Formula; System; Theory; Remark; Result
α-cristobalite SiO2(101) surface with 4.9 OCH3 groups per nm²; "Si atom (in Cl3Si; bonded to 3 Cl, and to O of the surface) of reacted SiCl4 (split into Cl3Si (on O) and CH3Cl (with CH3 from the slab, with no bond to the surface)), adsorbed at a surface density of 0.61 × 10¹⁴ per cm²"; HSE06 ΔSCF on r²SCAN+rVV10 geometries; "not checked against measurements; other products may be lower"; core-level Si 2p3/2 binding-energy shift (relative to Si bonded to 4 Cl in gaseous SiCl4) -1.61 eV
hydroxylated monoclinic HfO2 (-111) facet with 2.3 terminal OH and 2.3 μ-OH groups per nm²; Si atom (bonded to 2 C and Cl, and to O of the surface) of intact adsorbed SiMe2Cl2, adsorbed at a surface density of 0.76 × 10¹⁴ per cm²; PBEsol ΔSCF on r²SCAN+rVV10 geometries; "not checked against measurements; partly dissociated, with a bond stretched by over 18%; at best metastable, as a reacted form is lower"; core-level Si 2p3/2 binding-energy shift (relative to Si bonded to 2 C and 2 Cl in gaseous SiMe2Cl2) -0.94 eV
clean (110) surface of molybdenum; Si atom (bonded to O and 3 C) of intact adsorbed SiMe3(OH), adsorbed at a surface density of 0.89 × 10¹⁴ per cm²; r²SCAN ΔSCF on r²SCAN+rVV10 geometries; "not checked against measurements; the hole is probably overscreened in this small cell"; "core-level Si 2p3/2 binding-energy shift (relative to Si bonded to O and 3 C in gaseous SiMe3(OH), after adding the adsorbate-free surface's work function) -0.21 eV; final-state (screening) part of the Si 2p3/2 shift (relative to Si bonded to O and 3 C in gaseous SiMe3(OH), after adding the adsorbate-free surface's work function) -1.80 eV"
bare Cu(111); Si atom (bonded to 4 O) of intact adsorbed Si(OEt)4, coverage 0.67 per nm²; PBEsol ΔSCF on r²SCAN+rVV10 geometries; not checked against measurements; core-level Si 2p3/2 binding-energy shift (relative to Si bonded to 4 O in gaseous Si(OEt)4, after adding the adsorbate-free surface's work function) 0.31 eV
hydroxylated β-Ga2O3(010), with 5.8 terminal OH and 5.8 bridging OH per nm²; "Si atom (in Cl5Si2; bonded to 3 Cl and Si) of the adsorbed product of the step O-H* + Si2Cl6 → O-Si(SiCl3)Cl2* + HCl (SiCl3 = trichlorosilyl), coverage 0.73 per nm²"; PBEsol ΔSCF on r²SCAN+rVV10 geometries; "not checked against measurements; the product may have lower forms"; core-level Si 2p3/2 binding-energy shift (relative to Si bonded to 3 Cl and Si in gaseous Si2Cl6) -1.58 eV
ZnO(10-10) (wurtzite), hydroxylated, with 3.0 terminal OH/nm², 3.0 bridging OH/nm² and 3.0 H2O/nm²; "Si atom (in ClH2Si; bonded to 2 H and Cl, and to O of the surface) of the adsorbed product of the step O-H* + SiH2Cl2 → O-SiH2Cl* + HCl, adsorbed at a surface density of 0.75 × 10¹⁴ per cm²"; PBEsol ΔSCF on r²SCAN+rVV10 geometries; "not checked against measurements; the product may have lower forms"; core-level Si 2p3/2 binding-energy shift (relative to Si bonded to 2 H and 2 Cl in gaseous SiH2Cl2) -2.39 eV
clean (0001) surface of cobalt; Si atom (bonded to 3 H and N, and to 2 Co of the surface) of intact adsorbed trisilylamine, adsorbed at a surface density of 1.19 × 10¹⁴ per cm²; PBEsol ΔSCF on r²SCAN+rVV10 geometries; "not checked against measurements; at best metastable, as a reacted form is lower"; core-level Si 2p3/2 binding-energy shift (relative to Si bonded to 3 H and N in gaseous SiH3(NSi2H6), after adding the adsorbate-free surface's work function) -1.59 eV